compound & case & functional & remark & result \\
\hline
V_O–H pair near the amorphous SiO2/β-Ga2O3(-201) heterointerface & interface 1, 1.0 Å deep in β-Ga2O3 & HISS & one site in one model; the passivant doesn't stay bonded at the defect; a nearby site is lower; a lower state of another sort isn't counted; includes a wider rearrangement of the stack; its depth differs with its charge; the same calculation in HSE06 missed its lab check & (+3/+1) charge-state transition level above the valence-band edge of β-Ga2O3 3.10 eV \\
an O vacancy with added 2 H near the interface of amorphous Al2O3 on β-Ga2O3(-201) & 3.3 Å into the β-Ga2O3 from interface 1 & HSE06 hybrid DFT & one site in one model; a metastable level; the passivant doesn't stay bonded at the defect; this method missed its lab check & (+4/+3) charge-state transition level above the valence-band edge of β-Ga2O3 3.88 eV \\